Relaxed structures from a DFT study of Si2Cl6 adsorbed on bare θ-TaN(0001), ending in Ta

They can include metastable forms and reference structures, such as a clean host or a free molecule. Learned potentials proposed many of the starting structures, and made any amorphous part.

A slab (Cl6N36Si2Ta48), relaxed in r2SCAN+rVV10 with the first 36 atoms held:
92
Lattice="10.1499 0 0 -5.0749 8.79 0 0 0 30" pbc="T T F"
Ta 0 0 5
Ta 5.075 0 5
Ta 2.537 1.465 5
Ta 7.612 1.465 5
Ta 0 2.93 5
Ta 5.075 2.93 5
Ta -2.537 4.395 5
Ta 2.537 4.395 5
Ta 0 5.86 5
Ta 5.075 5.86 5
Ta -2.537 7.325 5
Ta 2.537 7.325 5
N 3.383 0 6.44
N 8.458 0 6.44
N 0.846 1.465 6.44
N 5.921 1.465 6.44
N -1.692 2.93 6.44
N 3.383 2.93 6.44
N 0.846 4.395 6.44
N 5.921 4.395 6.44
N -1.692 5.86 6.44
N 3.383 5.86 6.44
N -4.229 7.325 6.44
N 0.846 7.325 6.44
Ta 0 0 7.88
Ta 5.075 0 7.88
Ta 2.537 1.465 7.88
Ta 7.612 1.465 7.88
Ta 0 2.93 7.88
Ta 5.075 2.93 7.88
Ta -2.537 4.395 7.88
Ta 2.537 4.395 7.88
Ta 0 5.86 7.88
Ta 5.075 5.86 7.88
Ta -2.537 7.325 7.88
Ta 2.537 7.325 7.88
N 3.381 0.002 9.322
N 8.459 -0.001 9.32
N 0.847 1.467 9.325
N 5.919 1.465 9.32
N -1.689 2.929 9.322
N 3.38 2.929 9.325
N 0.847 4.391 9.325
N 5.92 4.394 9.321
N -1.691 5.859 9.32
N 3.381 5.856 9.322
N -4.23 7.325 9.32
N 0.845 7.323 9.321
Ta 0.001 0.002 10.768
Ta 5.074 0.002 10.765
Ta 2.535 1.468 10.779
Ta 7.615 1.465 10.764
Ta 0.003 2.929 10.779
Ta 5.072 2.93 10.768
Ta -2.535 4.395 10.765
Ta 2.535 4.391 10.779
Ta 0.002 5.857 10.768
Ta 5.073 5.858 10.764
Ta -2.539 7.327 10.764
Ta 2.536 7.323 10.764
N 3.382 -0.001 12.183
N 0.847 1.466 12.198
N 5.923 1.465 12.169
N -1.692 2.929 12.183
N 3.38 2.929 12.198
N 0.847 4.391 12.198
N 5.924 4.391 12.169
N -1.693 5.862 12.169
N 3.382 5.858 12.182
N 0.841 7.326 12.169
N 5.916 7.321 12.168
N 3.382 8.784 12.168
Ta 7.59 1.462 13.633
Ta 5.093 2.926 13.637
Ta 7.591 4.395 13.635
Ta -0.012 5.874 13.637
Ta 5.086 5.875 13.633
Ta -2.529 7.304 13.633
Ta 2.544 7.342 13.633
Ta 0.011 8.771 13.635
Ta 5.066 8.774 13.635
Ta 2.552 1.442 13.696
Ta -0.027 2.931 13.697
Ta 2.55 4.417 13.697
Cl 2.662 1.258 16.399
Cl -0.238 2.932 16.405
Cl 2.662 4.606 16.39
Si 1.696 2.932 17.129
Si 1.715 2.934 19.458
Cl 0.779 1.259 20.128
Cl 3.644 2.955 20.096
Cl 0.743 4.59 20.125

A slab (Cl6N36Si2Ta48), relaxed in r2SCAN+rVV10 with the first 36 atoms held:
92
Lattice="10.1499 0 0 -5.0749 8.79 0 0 0 30" pbc="T T F"
Ta 0 0 5
Ta 5.075 0 5
Ta 2.537 1.465 5
Ta 7.612 1.465 5
Ta 0 2.93 5
Ta 5.075 2.93 5
Ta -2.537 4.395 5
Ta 2.537 4.395 5
Ta 0 5.86 5
Ta 5.075 5.86 5
Ta -2.537 7.325 5
Ta 2.537 7.325 5
N 3.383 0 6.44
N 8.458 0 6.44
N 0.846 1.465 6.44
N 5.921 1.465 6.44
N -1.692 2.93 6.44
N 3.383 2.93 6.44
N 0.846 4.395 6.44
N 5.921 4.395 6.44
N -1.692 5.86 6.44
N 3.383 5.86 6.44
N -4.229 7.325 6.44
N 0.846 7.325 6.44
Ta 0 0 7.88
Ta 5.075 0 7.88
Ta 2.537 1.465 7.88
Ta 7.612 1.465 7.88
Ta 0 2.93 7.88
Ta 5.075 2.93 7.88
Ta -2.537 4.395 7.88
Ta 2.537 4.395 7.88
Ta 0 5.86 7.88
Ta 5.075 5.86 7.88
Ta -2.537 7.325 7.88
Ta 2.537 7.325 7.88
N 8.458 -0.001 9.32
N 0.845 1.464 9.32
N 5.919 1.467 9.323
N 3.386 2.93 9.322
N 8.456 2.932 9.323
N 0.845 4.394 9.32
N 5.92 4.394 9.328
N -1.694 5.856 9.323
N 3.386 5.859 9.323
N 0.845 7.324 9.32
N 5.919 7.321 9.322
N -1.692 8.789 9.32
Ta 5.073 0.001 10.765
Ta 2.539 1.464 10.765
Ta 7.61 1.469 10.767
Ta -0.001 2.932 10.765
Ta 5.076 2.931 10.78
Ta 2.542 4.395 10.767
Ta 7.609 4.394 10.78
Ta -0.001 5.859 10.764
Ta 5.076 5.857 10.78
Ta -2.54 7.321 10.766
Ta 2.539 7.325 10.765
Ta 5.074 8.788 10.764
N 8.454 0.003 12.168
N 0.845 1.463 12.164
N 5.917 1.465 12.183
N -1.691 2.932 12.184
N 3.385 2.926 12.183
N 0.851 4.393 12.168
N 5.92 4.393 12.215
N -1.692 5.855 12.182
N 3.385 5.861 12.184
N 0.844 7.323 12.164
N 5.916 7.322 12.182
N -1.695 8.784 12.169
Ta 0.002 0.015 13.637
Ta 7.628 1.436 13.631
Ta 2.517 1.459 13.636
Ta 0.016 2.915 13.638
Ta 2.505 4.394 13.631
Ta 0.013 5.87 13.637
Ta -2.526 7.345 13.628
Ta 2.516 7.331 13.638
Ta 0.005 8.77 13.636
Ta 5.061 2.905 13.696
Ta -2.508 4.394 13.697
Ta 5.06 5.885 13.697
Cl 4.946 2.707 16.391
Cl -2.302 4.378 16.412
Cl 4.946 6.055 16.414
Si 5.913 4.379 17.123
Si 5.906 4.354 19.454
Cl 6.864 2.678 20.091
Cl 3.98 4.344 20.104
Cl -3.285 6.008 20.143

A slab (Cl6N36Si2Ta48), relaxed in r2SCAN+rVV10 with the first 36 atoms held:
92
Lattice="10.1499 0 0 -5.0749 8.79 0 0 0 30" pbc="T T F"
Ta 0 0 5
Ta 5.075 0 5
Ta 2.537 1.465 5
Ta 7.612 1.465 5
Ta 0 2.93 5
Ta 5.075 2.93 5
Ta -2.537 4.395 5
Ta 2.537 4.395 5
Ta 0 5.86 5
Ta 5.075 5.86 5
Ta -2.537 7.325 5
Ta 2.537 7.325 5
N 3.383 0 6.44
N 8.458 0 6.44
N 0.846 1.465 6.44
N 5.921 1.465 6.44
N -1.692 2.93 6.44
N 3.383 2.93 6.44
N 0.846 4.395 6.44
N 5.921 4.395 6.44
N -1.692 5.86 6.44
N 3.383 5.86 6.44
N -4.229 7.325 6.44
N 0.846 7.325 6.44
Ta 0 0 7.88
Ta 5.075 0 7.88
Ta 2.537 1.465 7.88
Ta 7.612 1.465 7.88
Ta 0 2.93 7.88
Ta 5.075 2.93 7.88
Ta -2.537 4.395 7.88
Ta 2.537 4.395 7.88
Ta 0 5.86 7.88
Ta 5.075 5.86 7.88
Ta -2.537 7.325 7.88
Ta 2.537 7.325 7.88
N 8.457 0.001 9.325
N 0.843 1.464 9.328
N 5.922 1.463 9.33
N 3.383 2.928 9.322
N 8.457 2.931 9.327
N 0.842 4.396 9.332
N 5.924 4.392 9.323
N -1.689 5.859 9.336
N 3.382 5.86 9.322
N -4.228 7.329 9.328
N 0.843 7.323 9.331
N -1.691 8.788 9.322
Ta -0.001 0.001 10.768
Ta 2.539 1.458 10.76
Ta 7.611 1.469 10.771
Ta -0.003 2.927 10.771
Ta 5.077 2.924 10.761
Ta -2.537 4.396 10.776
Ta 2.537 4.39 10.759
Ta -0.002 5.86 10.79
Ta 5.072 5.861 10.751
Ta -2.538 7.324 10.773
Ta 2.534 7.325 10.761
Ta 0.001 8.788 10.77
N 3.394 0.007 12.178
N 8.438 0.003 12.188
N 0.857 1.447 12.204
N 5.915 1.451 12.228
N 3.386 2.93 12.174
N 8.446 2.937 12.199
N 0.859 4.391 12.21
N 5.915 4.393 12.174
N -1.682 5.862 12.232
N 3.388 5.851 12.164
N 0.848 7.329 12.199
N 5.89 7.324 12.2
Ta 2.559 1.486 13.615
Ta -0.014 2.961 13.618
Ta 5.059 2.975 13.638
Ta 2.604 4.409 13.632
Ta 5.084 5.79 13.601
Ta -2.533 7.349 13.633
Ta 2.546 7.318 13.624
Ta 7.61 1.434 13.651
Ta 7.583 4.418 13.678
Ta -0.058 8.749 13.656
Ta 4.998 8.782 13.663
Ta 0.098 5.858 13.759
Cl 0.918 1.517 15.425
Cl 5.886 1.448 15.479
Cl 5.714 7.253 15.452
Cl 1.981 5.865 15.611
Si -0.965 4.08 15.668
Si -1.555 6.275 15.661
Cl -0.598 3.476 17.613
Cl -1.789 6.938 17.605

A slab (Cl6N36Si2Ta48), relaxed in r2SCAN+rVV10 with the first 36 atoms held:
92
Lattice="10.1499 0 0 -5.0749 8.79 0 0 0 30" pbc="T T F"
Ta 0 0 5
Ta 5.075 0 5
Ta 2.537 1.465 5
Ta 7.612 1.465 5
Ta 0 2.93 5
Ta 5.075 2.93 5
Ta -2.537 4.395 5
Ta 2.537 4.395 5
Ta 0 5.86 5
Ta 5.075 5.86 5
Ta -2.537 7.325 5
Ta 2.537 7.325 5
N 3.383 0 6.44
N 8.458 0 6.44
N 0.846 1.465 6.44
N 5.921 1.465 6.44
N -1.692 2.93 6.44
N 3.383 2.93 6.44
N 0.846 4.395 6.44
N 5.921 4.395 6.44
N -1.692 5.86 6.44
N 3.383 5.86 6.44
N -4.229 7.325 6.44
N 0.846 7.325 6.44
Ta 0 0 7.88
Ta 5.075 0 7.88
Ta 2.537 1.465 7.88
Ta 7.612 1.465 7.88
Ta 0 2.93 7.88
Ta 5.075 2.93 7.88
Ta -2.537 4.395 7.88
Ta 2.537 4.395 7.88
Ta 0 5.86 7.88
Ta 5.075 5.86 7.88
Ta -2.537 7.325 7.88
Ta 2.537 7.325 7.88
N 8.459 0.001 9.329
N 0.843 1.467 9.326
N 5.925 1.471 9.32
N -1.692 2.935 9.338
N 3.382 2.929 9.331
N 0.844 4.392 9.333
N 5.928 4.395 9.333
N -1.694 5.857 9.34
N 3.381 5.856 9.322
N -4.228 7.324 9.327
N 0.845 7.319 9.322
N -1.697 8.788 9.326
Ta 5.076 0.004 10.74
Ta 2.537 1.462 10.763
Ta 7.618 1.471 10.768
Ta -0.001 2.926 10.78
Ta 5.08 2.938 10.763
Ta -2.535 4.397 10.8
Ta 2.535 4.387 10.768
Ta 0.002 5.852 10.774
Ta 5.075 5.858 10.758
Ta -2.541 7.325 10.777
Ta 2.531 7.32 10.753
Ta 5.07 8.786 10.761
N 3.388 0.007 12.175
N 0.84 1.456 12.193
N 5.942 1.502 12.157
N 3.386 2.917 12.214
N 8.458 2.926 12.237
N 0.856 4.372 12.212
N 5.917 4.407 12.22
N 3.374 5.85 12.182
N 0.84 7.328 12.171
N 5.899 7.32 12.177
N 3.384 8.775 12.21
N -1.691 5.869 12.263
Ta 5.113 0.05 13.542
Ta 2.485 1.408 13.649
Ta 5.097 2.877 13.636
Ta 5.037 5.872 13.603
Ta 2.527 7.254 13.616
Ta -5.031 8.763 13.638
Ta 7.576 1.425 13.658
Ta 0.005 2.896 13.655
Ta 2.565 4.407 13.654
Ta -0.016 5.889 13.655
Ta -2.546 7.386 13.693
Ta -2.52 4.449 13.764
Cl 0.924 4.383 15.449
Cl 3.417 2.777 15.458
Cl 8.446 2.795 15.484
Cl 5.785 4.444 15.465
Cl 3.338 8.582 15.48
Cl 1.582 0.065 15.637
Si -0.373 7.665 15.627
Si -1.773 5.97 15.773

A slab (Cl6N36Si2Ta48), relaxed in rev-vdW-DF2 with the first 36 atoms held:
92
Lattice="10.1844 0 0 -5.0922 8.8199 0 0 0 30.102" pbc="T T F"
Ta 0 0 5.017
Ta 5.092 0 5.017
Ta 2.546 1.47 5.017
Ta 7.638 1.47 5.017
Ta 0 2.94 5.017
Ta 5.092 2.94 5.017
Ta -2.546 4.41 5.017
Ta 2.546 4.41 5.017
Ta 0 5.88 5.017
Ta 5.092 5.88 5.017
Ta -2.546 7.35 5.017
Ta 2.546 7.35 5.017
N 3.394 0 6.462
N 8.487 0 6.462
N 0.849 1.47 6.462
N 5.941 1.47 6.462
N -1.698 2.94 6.462
N 3.395 2.94 6.462
N 0.849 4.41 6.462
N 5.941 4.41 6.462
N -1.698 5.88 6.462
N 3.394 5.88 6.462
N -4.243 7.35 6.462
N 0.849 7.35 6.462
Ta 0 0 7.907
Ta 5.092 0 7.907
Ta 2.546 1.47 7.907
Ta 7.638 1.47 7.907
Ta 0 2.94 7.907
Ta 5.092 2.94 7.907
Ta -2.546 4.41 7.907
Ta 2.546 4.41 7.907
Ta 0 5.88 7.907
Ta 5.092 5.88 7.907
Ta -2.546 7.35 7.907
Ta 2.546 7.35 7.907
N 3.393 0.002 9.354
N 8.487 0 9.353
N 0.85 1.472 9.357
N 5.94 1.47 9.353
N -1.695 2.94 9.355
N 3.391 2.939 9.357
N 0.85 4.407 9.357
N 5.94 4.409 9.353
N -1.696 5.879 9.353
N 3.393 5.877 9.355
N 0.848 7.348 9.353
N -4.244 7.35 9.353
Ta 0.001 0.002 10.804
Ta 5.091 0.002 10.802
Ta 2.544 1.473 10.813
Ta 7.64 1.471 10.801
Ta 0.003 2.94 10.813
Ta 5.089 2.94 10.804
Ta -2.544 4.41 10.802
Ta 2.544 4.407 10.813
Ta 0.002 5.878 10.804
Ta 5.091 5.879 10.801
Ta 2.546 7.348 10.801
Ta -2.547 7.352 10.801
N 3.393 0.001 12.225
N 0.85 1.473 12.239
N 5.943 1.471 12.211
N -1.695 2.939 12.225
N 3.39 2.94 12.239
N 0.851 4.405 12.239
N 5.944 4.407 12.211
N -1.698 5.882 12.211
N 3.393 5.877 12.224
N 5.937 7.347 12.211
N 0.845 7.351 12.211
N 3.394 8.816 12.211
Ta 2.558 1.452 13.736
Ta 7.618 1.466 13.677
Ta -0.022 2.942 13.736
Ta 5.108 2.936 13.677
Ta 2.556 4.427 13.736
Ta 7.619 4.411 13.678
Ta -0.011 5.892 13.677
Ta 5.104 5.893 13.677
Ta -2.539 7.331 13.677
Ta 2.551 7.366 13.677
Ta 0.011 8.804 13.679
Ta 5.084 8.807 13.676
Cl 2.67 1.258 16.41
Cl -0.246 2.942 16.411
Cl 2.672 4.628 16.395
Si 1.7 2.944 17.196
Si 1.705 2.951 19.544
Cl 0.709 1.297 20.228
Cl 3.644 2.919 20.204
Cl 0.771 4.65 20.206

A slab (Cl6N36Si2Ta48), relaxed in vdW-DF2 with the first 36 atoms held:
92
Lattice="10.427 0 0 -5.2135 9.03 0 0 0 30.819" pbc="T T F"
Ta 0 0 5.137
Ta 5.214 0 5.137
Ta 2.606 1.505 5.137
Ta 7.82 1.505 5.137
Ta 0 3.01 5.137
Ta 5.214 3.01 5.137
Ta -2.606 4.515 5.137
Ta 2.606 4.515 5.137
Ta 0 6.02 5.137
Ta 5.213 6.02 5.137
Ta -2.606 7.525 5.137
Ta 2.606 7.525 5.137
N 3.475 0 6.616
N 8.689 0 6.616
N 0.869 1.505 6.616
N 6.083 1.505 6.616
N -1.738 3.01 6.616
N 3.475 3.01 6.616
N 0.869 4.515 6.616
N 6.083 4.515 6.616
N -1.738 6.02 6.616
N 3.475 6.02 6.616
N -4.345 7.525 6.616
N 0.869 7.525 6.616
Ta 0 0 8.095
Ta 5.214 0 8.095
Ta 2.606 1.505 8.095
Ta 7.82 1.505 8.095
Ta 0 3.01 8.095
Ta 5.214 3.01 8.095
Ta -2.606 4.515 8.095
Ta 2.606 4.515 8.095
Ta 0 6.02 8.095
Ta 5.213 6.02 8.095
Ta -2.606 7.525 8.095
Ta 2.606 7.525 8.095
N 3.475 -0.001 9.577
N 8.689 -0.001 9.577
N 0.868 1.504 9.577
N 6.082 1.504 9.577
N -1.738 3.009 9.577
N 3.475 3.009 9.577
N 0.869 4.514 9.577
N 6.082 4.514 9.577
N -1.738 6.019 9.577
N 3.475 6.019 9.577
N -4.345 7.524 9.577
N 0.868 7.524 9.577
Ta 0 0 11.064
Ta 5.213 0 11.064
Ta 2.607 1.505 11.065
Ta 7.82 1.505 11.064
Ta 0 3.01 11.065
Ta 5.213 3.01 11.064
Ta -2.607 4.515 11.064
Ta 2.607 4.515 11.065
Ta 0 6.02 11.064
Ta 5.213 6.02 11.064
Ta -2.607 7.525 11.064
Ta 2.607 7.525 11.064
N 0.868 1.504 12.504
N 6.081 1.503 12.502
N 3.474 3.008 12.504
N 8.688 3.008 12.503
N 0.868 4.513 12.504
N 6.081 4.513 12.502
N -1.739 6.019 12.502
N 3.474 6.018 12.502
N 0.867 7.523 12.502
N 6.081 7.524 12.502
N -1.739 9.028 12.503
N 3.475 9.028 12.502
Ta 2.606 1.501 14.025
Ta 7.815 1.502 14.021
Ta -0.003 3.008 14.025
Ta 5.211 3.006 14.021
Ta 2.606 4.513 14.024
Ta 7.815 4.511 14.021
Ta -0.002 6.017 14.02
Ta 5.212 6.019 14.022
Ta -2.607 7.52 14.021
Ta 2.606 7.524 14.022
Ta -0.001 9.024 14.021
Ta 5.212 9.028 14.02
Cl 2.635 1.285 17.934
Cl -0.277 3.018 17.862
Cl 2.677 4.672 17.989
Si 1.656 2.981 18.622
Si 1.563 2.937 20.98
Cl 0.507 1.264 21.586
Cl 3.485 2.864 21.743
Cl 0.609 4.644 21.659

A slab (Cl6N36Si2Ta48), relaxed in rev-vdW-DF2 with the first 36 atoms held:
92
Lattice="10.1844 0 0 -5.0922 8.8199 0 0 0 30.102" pbc="T T F"
Ta 0 0 5.017
Ta 5.092 0 5.017
Ta 2.546 1.47 5.017
Ta 7.638 1.47 5.017
Ta 0 2.94 5.017
Ta 5.092 2.94 5.017
Ta -2.546 4.41 5.017
Ta 2.546 4.41 5.017
Ta 0 5.88 5.017
Ta 5.092 5.88 5.017
Ta -2.546 7.35 5.017
Ta 2.546 7.35 5.017
N 3.394 0 6.462
N 8.487 0 6.462
N 0.849 1.47 6.462
N 5.941 1.47 6.462
N -1.698 2.94 6.462
N 3.395 2.94 6.462
N 0.849 4.41 6.462
N 5.941 4.41 6.462
N -1.698 5.88 6.462
N 3.394 5.88 6.462
N -4.243 7.35 6.462
N 0.849 7.35 6.462
Ta 0 0 7.907
Ta 5.092 0 7.907
Ta 2.546 1.47 7.907
Ta 7.638 1.47 7.907
Ta 0 2.94 7.907
Ta 5.092 2.94 7.907
Ta -2.546 4.41 7.907
Ta 2.546 4.41 7.907
Ta 0 5.88 7.907
Ta 5.092 5.88 7.907
Ta -2.546 7.35 7.907
Ta 2.546 7.35 7.907
N 8.488 0.002 9.36
N 0.846 1.472 9.358
N 5.945 1.476 9.351
N -1.697 2.945 9.368
N 3.394 2.94 9.361
N 0.848 4.407 9.364
N 5.948 4.41 9.363
N -1.699 5.878 9.369
N 3.393 5.877 9.352
N -4.242 7.349 9.358
N 0.848 7.345 9.353
N -1.702 8.818 9.357
Ta 5.095 0.004 10.777
Ta 2.546 1.468 10.799
Ta 7.644 1.476 10.805
Ta -0.001 2.937 10.816
Ta 5.098 2.948 10.799
Ta -2.543 4.413 10.834
Ta 2.545 4.403 10.805
Ta 0.002 5.873 10.81
Ta 5.092 5.878 10.795
Ta 2.54 7.346 10.791
Ta -2.549 7.351 10.811
Ta 5.088 8.817 10.799
N 3.401 0.008 12.214
N 0.843 1.462 12.24
N 5.963 1.508 12.202
N 0.859 4.389 12.249
N 3.385 5.871 12.225
N 5.921 7.345 12.22
N 0.842 7.354 12.217
N 3.397 2.928 12.252
N 8.487 2.938 12.274
N 5.938 4.421 12.257
N -1.7 5.891 12.299
N 3.396 8.806 12.251
Ta 5.123 0.051 13.59
Ta 5.057 5.894 13.647
Ta 2.506 1.416 13.691
Ta 7.605 1.432 13.703
Ta 0.002 2.912 13.702
Ta 5.118 2.893 13.682
Ta 2.57 4.419 13.7
Ta -0.013 5.904 13.698
Ta 2.53 7.278 13.662
Ta -2.551 7.412 13.73
Ta -5.053 8.791 13.686
Ta -2.527 4.461 13.802
Cl 3.434 2.789 15.514
Cl 8.472 2.812 15.54
Cl 0.922 4.402 15.507
Cl 5.811 4.467 15.519
Cl 3.351 8.612 15.534
Cl 1.597 0.068 15.677
Si -0.329 7.686 15.7
Si -1.791 6.001 15.837

A slab (Cl6N36Si2Ta48), relaxed in vdW-DF2 with the first 36 atoms held:
92
Lattice="10.427 0 0 -5.2135 9.03 0 0 0 30.819" pbc="T T F"
Ta 0 0 5.137
Ta 5.214 0 5.137
Ta 2.606 1.505 5.137
Ta 7.82 1.505 5.137
Ta 0 3.01 5.137
Ta 5.214 3.01 5.137
Ta -2.606 4.515 5.137
Ta 2.606 4.515 5.137
Ta 0 6.02 5.137
Ta 5.213 6.02 5.137
Ta -2.606 7.525 5.137
Ta 2.606 7.525 5.137
N 3.475 0 6.616
N 8.689 0 6.616
N 0.869 1.505 6.616
N 6.083 1.505 6.616
N -1.738 3.01 6.616
N 3.475 3.01 6.616
N 0.869 4.515 6.616
N 6.083 4.515 6.616
N -1.738 6.02 6.616
N 3.475 6.02 6.616
N -4.345 7.525 6.616
N 0.869 7.525 6.616
Ta 0 0 8.095
Ta 5.214 0 8.095
Ta 2.606 1.505 8.095
Ta 7.82 1.505 8.095
Ta 0 3.01 8.095
Ta 5.214 3.01 8.095
Ta -2.606 4.515 8.095
Ta 2.606 4.515 8.095
Ta 0 6.02 8.095
Ta 5.213 6.02 8.095
Ta -2.606 7.525 8.095
Ta 2.606 7.525 8.095
N 8.689 0.002 9.584
N 0.866 1.507 9.581
N 6.087 1.511 9.573
N -1.738 3.014 9.594
N 3.475 3.009 9.585
N 0.867 4.511 9.588
N 6.09 4.514 9.588
N -1.74 6.017 9.594
N 3.473 6.016 9.574
N -4.344 7.524 9.58
N 0.867 7.52 9.575
N -1.743 9.028 9.579
Ta 5.215 0.004 11.032
Ta 5.212 6.017 11.05
Ta 2.599 7.522 11.046
Ta 2.607 1.502 11.057
Ta 7.827 1.512 11.065
Ta -0.001 3.006 11.076
Ta 5.22 3.018 11.059
Ta -2.604 4.517 11.099
Ta 2.604 4.506 11.063
Ta 0.002 6.012 11.07
Ta -2.611 7.526 11.07
Ta 5.207 9.027 11.056
N 3.482 0.008 12.496
N 0.865 1.495 12.527
N 6.104 1.541 12.491
N 3.478 2.995 12.549
N 0.88 4.491 12.543
N 6.08 4.526 12.549
N 3.462 6.009 12.508
N 0.861 7.529 12.5
N 6.053 7.521 12.499
N 3.476 9.017 12.544
N -1.733 3.007 12.572
N -1.741 6.037 12.603
Ta 5.242 0.048 13.92
Ta 2.557 1.442 14.023
Ta 7.775 1.468 14.038
Ta 0.005 2.978 14.035
Ta 5.25 2.952 14.013
Ta 2.635 4.532 14.029
Ta 5.169 6.041 13.969
Ta -0.013 6.056 14.033
Ta 2.592 7.442 13.983
Ta -5.168 8.994 14.021
Ta -2.617 7.59 14.064
Ta -2.575 4.589 14.156
Cl 3.534 2.815 15.912
Cl 0.976 4.501 15.92
Cl 5.924 4.602 15.923
Cl 3.401 8.771 15.942
Cl 8.677 2.853 15.956
Cl 1.566 0.119 16.129
Si -0.378 7.881 16.064
Si -1.822 6.165 16.192
